Simulation summary

1. tetragonal HgInO2 (P4mm), keeping the AuInO2 lattice: PBE+D3(BJ) mean NN distance 2.202 Å, mean distance d_avg of the 4 nearest atoms from the Hg site 2.364 Å
2. YbNi2SiGe (I4mm), +6.75% shear strain between [100] and [001]: GGA-PBE mean NN distance 2.434 Å, shortest Si–X distance (X in the first shell) 2.274 Å, first-shell Si bond distance (max.) 2.531 Å
3. Nb3AsP2 (Cm), +4.5% biaxial strain in the (001) plane, other dimensions held: GGA-PBEsol mean NN distance 2.592 Å, shortest As–X distance (X in the first shell) 2.660 Å, first-shell As bond distance (max.) 2.692 Å
4. monoclinic SnWO5 (Pm), +3.6% [001] uniaxial strain, lateral dimensions fixed: GGA-PBEsol mean NN distance 1.901 Å, shortest O–X distance (X in the first shell) 1.799 Å, first-shell O bond distance (max.) 2.204 Å
5. Al2CO (R3m), on the lattice of Ga2CO: GGA-PBE mean NN distance 1.971 Å, mean distance d_avg of the 4 nearest atoms from the Al site 2.031 Å
6. tetragonal LiPt2InF8 (I422), keeping the LiNi2InF8 lattice: GGA-PBE mean NN distance 2.013 Å, mean distance d_avg of the 4 nearest atoms from the Pt site 1.978 Å
7. paraelectric hexagonal yttrium manganite (P6_3/mmc), +1% (10-10) biaxial strain: GGA-PBE (remark: doubtful: the cells may differ in a second way, such as a distortion that only some of them made, so their differences needn't come from the stated change) mean NN distance 1.990 Å, first-shell Mn bond distance (max.) 2.314 Å
8. monoclinic TaWMoSi6 (Cm), sheared by +3% between the [100] and [010] axes: GGA-PBEsol mean NN distance 2.592 Å, shortest W–X distance (X in the first shell) 2.590 Å, first-shell W bond distance (max.) 2.655 Å
9. cubic cadmium telluride (Fm-3m), keeping the SnTe lattice: GGA-PBEsol mean NN distance 3.145 Å, mean distance d_avg of the 6 nearest atoms from the Cd site 3.145 Å
10. YNbO4 (I-4m2), +2% uniaxial strain along [110], other dimensions held: GGA-PBEsol mean NN distance 2.018 Å, shortest Y–X distance (X in the first shell) 2.161 Å, first-shell Y bond distance (max.) 2.161 Å
11. tetragonal Mg2LiIr3In2 (P-4m2), keeping the Mg2LiNi3In2 lattice: GGA-PBE mean NN distance 2.695 Å, mean distance d_avg of the 8 nearest atoms from the Ir site 2.709 Å
12. β-Ti3Au (Pm-3n), biaxially strained by +2% in the (001) plane, cell otherwise fixed: r²SCAN mean NN distance 2.642 Å, shortest Ti–X distance (X in the first shell) 2.543 Å, first-shell Ti bond distance (max.) 3.169 Å
13. carbon, two-dimensional structure, uniaxial strain ε_yy = +4.8%, y in-plane and ⊥ shortest lattice vector: GGA-PBEsol mean NN distance 1.434 Å, thickness excluding van der Waals radii 0.000 Å, shortest C–X distance (X in the first shell) 1.434 Å, first-shell C bond distance (max.) 1.481 Å, lateral strain ε_lat (in-plane) -0.758 %
14. monoclinic TaNbO5 (Pm), +2% [001] uniaxial strain, lateral dimensions fixed: DFT-LDA (remark: doubtful) mean NN distance 1.897 Å, shortest O–X distance (X in the first shell) 1.849 Å
15. tetragonal SrHfZn2 (P4/mmm), +2% [001] uniaxial strain, lateral dimensions fixed: GGA-PBE mean NN distance 3.002 Å, shortest Zn–X distance (X in the first shell) 2.880 Å, first-shell Zn bond distance (max.) 2.996 Å
16. tetragonal TiWO5 (I4mm), keeping the NbWO5 lattice: GGA-PBEsol mean NN distance 1.866 Å, mean distance d_avg of the 5 nearest atoms from the Ti site 1.924 Å